Within LDA, the (110) surface of CaSiN2 in I-42d (9.2 Å film) is found to have an electron affinity χ of 1.5 eV. A freestanding sheet of Sb2Te5 in C2/m, #12 (2 monolayers) was studied in optB86b-vdW, where its electron affinity χ equals 4.6 eV. A sheet of RhSbS3 was studied in r2SCAN+rVV10, where its electron affinity χ equals 4.8 eV. A freestanding sheet of CDW phase of 1T-titanium diselenide (2 monolayers) was studied in MS1, where its electron affinity χ equals 5.3 eV. The (010) surface of Ag4SiSe4 in Cm (17.6 Å film) was studied in HISS, where its electron affinity χ equals 5.3 eV. Within r2SCAN+SOC, the (100) facet of Sc5SbSe5 in C2/m, #12 (5.8 Å thick film) is found to have an electron affinity χ of 3.6 eV. The (0001) facet of bismuth trisulfide in R-3c, #167 (9.3 Å thick film) was studied in LDA, where its electron affinity χ equals 4.0 eV. A freestanding sheet of SbTeCl in P3m1, #156 (2 monolayers) was studied in HISS+SOC (remark: doubtful), where its electron affinity χ equals 6.6 eV.